Calculated properties

We ran HSE06 on r2SCAN geometries on an H atom (neighbours In at 1.77 Å (which has 5 O); nearest O at 2.44 and 2.62 Å) at an O vacancy holding one H (charge 0; as H on metal; the missing O was bonded to 1 In, 1 Ga and 2 Zn; nearest metals Ga at 1.8 Å, Zn at 2.1 Å, In at 2.4 Å, Zn at 2.5 Å and Ga at 3.5 Å) in amorphous phase of InGaZnO4 (3 K/ps quench) (remark: not checked against measurements; a learned potential made the glass; it may ionize in a larger cell; this form is never the stable one in HSE06) and found that its ¹H isotropic hyperfine parameter a is 57.6 MHz, its ¹H hyperfine interaction along the principal axis of weakest coupling is 53.7 MHz, its principal value of A(¹H) with the second-largest magnitude is 54.5 MHz and its principal value of A(¹H) with the largest magnitude is 64.7 MHz. When an H atom (neighbours In at 2.19 Å (which has 5 O); nearest O at 2.55 and 2.68 Å; H at 0.787 Å) at an O vacancy holding two H (charge +1; as H2; the missing O was bonded to 2 In and 2 Zn; nearest metals In at 2.1 Å, Zn at 2.3 Å, In at 2.6 Å, Zn at 3.0 Å and Ga at 3.4 Å) in In-Ga-Zn oxide (amorphous, 1:1:2 metal atomic ratio) is calculated with LAK on r2SCAN geometries (remark: not checked against measurements; a learned potential made the glass; it may ionize in a larger cell; this form is never the stable one in HSE06), the ¹H isotropic hyperfine parameter a is -26.5 MHz, the ¹H hyperfine interaction along the principal axis of weakest coupling is 1.5 MHz, the principal value of A(¹H) with the second-largest magnitude is -39.7 MHz and the principal value of A(¹H) with the largest magnitude is -41.2 MHz. When an H atom (neighbours Zn at 1.72 Å (which has 4 O); nearest O at 2.29 and 2.31 Å) with the most spin in its sphere at interstitial H (charge 0; as H on metal; nearest metals Zn at 1.7 Å, Ga at 2.3 Å, Ga at 2.6 Å, Ga at 2.9 Å and Ga at 3.0 Å) in In-Ga-Zn oxide (amorphous, 1:2:1 metal atomic ratio) is calculated with DFT (r2SCAN) (remark: a learned potential made the glass; this form is never the stable one in HSE06), the ¹H isotropic hyperfine parameter a is 1021 MHz, the ¹H hyperfine interaction along the principal axis of weakest coupling is 1020 MHz, the principal value of A(¹H) with the second-largest magnitude is 1021 MHz and the principal value of A(¹H) with the largest magnitude is 1023 MHz. We ran LAK on r2SCAN geometries on an H atom (no metal; nearest O at 2.77 and 2.83 Å; H at 0.766 Å) at an O vacancy holding two H (charge +1; as H2; the missing O was bonded to 2 In, 1 Ga and 1 Zn; nearest metals Ga at 2.0 Å, Zn at 2.6 Å, In at 2.8 Å, In at 3.1 Å and In at 3.6 Å) in amorphous In-Ga-Zn oxide (In:Ga:Zn = 3:2:1) (remark: not checked against measurements; a learned potential made the glass; it may ionize in a larger cell; this form is never the stable one in HSE06) and found that its ¹H isotropic hyperfine parameter a is -31.5 MHz, its ¹H hyperfine interaction along the principal axis of weakest coupling is -3.2 MHz, its principal value of A(¹H) with the second-largest magnitude is -45.4 MHz and its principal value of A(¹H) with the largest magnitude is -45.8 MHz. We ran LAK on r2SCAN geometries on an H atom (neighbours Ga at 1.54 Å (which has 3 O); nearest O at 2.74 and 2.80 Å) at an O vacancy holding one H (charge 0; as H on metal; the missing O was bonded to 2 Ga and 1 Zn; nearest metals Ga at 1.8 Å, Ga at 2.1 Å, Zn at 2.4 Å, Ga at 3.6 Å and Ga at 3.6 Å) in amorphous gallium zinc oxide with an atomic Ga:Zn ratio of 2:1 (remark: not checked against measurements; a learned potential made the glass; it may ionize in a larger cell; this form is never the stable one in HSE06) and found that its ¹H isotropic hyperfine parameter a is 52.1 MHz, its ¹H hyperfine interaction along the principal axis of weakest coupling is 46.9 MHz, its principal value of A(¹H) with the second-largest magnitude is 48.3 MHz and its principal value of A(¹H) with the largest magnitude is 61.2 MHz. We ran HSE06 on r2SCAN geometries on an H atom (neighbours Ga at 1.58 Å (which has 3 O), Ga at 1.77 Å (4 O); nearest O at 2.30 and 2.46 Å) at an O vacancy holding two H (charge +1; as unbonded H and H on metal; the missing O was bonded to 3 Ga; nearest metals Ga at 1.7 Å, Ga at 2.1 Å, Ga at 2.5 Å, Ga at 3.0 Å and Ga at 3.4 Å) in amorphous Ga-Zn oxide (Ga:Zn = 5:1) (remark: a learned potential made the glass; this form is never the stable one in HSE06) and found that its ¹H isotropic hyperfine parameter a is 5.2 MHz, its ¹H hyperfine interaction along the principal axis of weakest coupling is 3.2 MHz, its principal value of A(¹H) with the second-largest magnitude is 3.4 MHz and its principal value of A(¹H) with the largest magnitude is 9.1 MHz. When an H atom (neighbours Ga at 1.55 Å (which has 3 O); nearest O at 2.74 and 2.85 Å) at an O vacancy holding one H (charge 0; as H on metal; the missing O was bonded to 2 Ga and 2 Zn; nearest metals Ga at 1.8 Å, Zn at 2.6 Å, Zn at 2.8 Å, Zn at 3.3 Å and Ga at 3.4 Å) in amorphous Ga-Zn oxide (Ga:Zn = 1:2) is calculated with HSE06 on r2SCAN geometries (remark: not checked against measurements; a learned potential made the glass; this form is never the stable one in HSE06), the ¹H isotropic hyperfine parameter a is 5.5 MHz, the ¹H hyperfine interaction along the principal axis of weakest coupling is 3.5 MHz, the principal value of A(¹H) with the second-largest magnitude is 4.1 MHz and the principal value of A(¹H) with the largest magnitude is 8.8 MHz. When an H atom (neighbours Zn at 1.65 Å (which has 3 O), Zn at 1.82 Å (4 O), In at 2.43 Å (5 O); nearest O at 2.50 and 2.65 Å) at an O vacancy holding one H (charge 0; as H on metal; the missing O was bonded to 1 In, 1 Ga and 1 Zn; nearest metals Zn at 1.8 Å, Ga at 1.8 Å, In at 2.5 Å, Ga at 3.1 Å and Zn at 3.2 Å) in amorphous In-Ga-Zn oxide (In:Ga:Zn = 1:3:2) is calculated with LAK on r2SCAN geometries (remark: not checked against measurements; a learned potential made the glass; this form is never the stable one in HSE06), the ¹H isotropic hyperfine parameter a is 113 MHz, the ¹H hyperfine interaction along the principal axis of weakest coupling is 109 MHz, the principal value of A(¹H) with the second-largest magnitude is 110 MHz and the principal value of A(¹H) with the largest magnitude is 120 MHz.